Simulation summary

short-circuited W(110)/Hf0.5Zr0.5O2(001)/W(110) capacitor with a polar Pca2_1 film, 8 cation planes thick, ordered alloy, bcc W strained to fit the film, abrupt single-domain model, polarization counted from cubic fluorite, with 1/2 H added for each outermost cation at its top interface, polarized away from the top interface, at the interface that the polarization points toward / r2SCAN+rVV10 (remark: not checked against measurements) / areal density of contacts from the film's Hf to the electrode's W: 15.1 per nm² / shortest length of contacts from the film's Hf to the electrode's W: 2.85 Å / mean length of contacts from the film's Hf to the electrode's W: 3.31 Å
orthorhombic (Pca2_1) Hf0.5Zr0.5O2(001) ferroelectric capacitor with N-terminated WN(0001) electrodes at zero bias, 8 cation planes thick, ordered alloy, NiAs-type WN strained to fit the film, abrupt single-domain model, polarization counted from cubic fluorite, at the interface that the polarization points away from / r2SCAN+rVV10 (remark: not checked against measurements; the electrode is strained by up to 7.2%; the relaxation didn't fully converge; an electrode reconstructed) / areal density of contacts from the film's Hf to the electrode's W: 7.6 per nm² / shortest length of contacts from the film's Hf to the electrode's W: 3.91 Å / mean length of contacts from the film's Hf to the electrode's W: 3.92 Å